{"compound": "ZrAuAl", "space_group": "F-43m", "method": "r²SCAN", "formation energy [eV per atom]": -0.66}
{"compound": "CmSbO4", "space_group": "P21/c", "method": "r²SCAN", "formation energy [eV per atom]": -2.48}
{"compound": "rock-salt rubidium bromide", "method": "r²SCAN+rVV10", "formation energy [eV per atom]": -1.98, "experiment": "formation enthalpy = -394.6 kJ/mol (cubic, 298 K)"}
{"compound": "Y₂MnRh₄Ge₃ (yttrium manganese rhodium germanide)", "space_group": "#115", "method": "r²SCAN", "formation energy [eV per atom]": -0.88}